In₂AlGaPAs₃ [#25] by DFT-PBEsol => mixing energy relative to GaAl₃PAs₃ and GaIn₃PAs₃ in the Pmm2 structure 8.880 meV atom⁻¹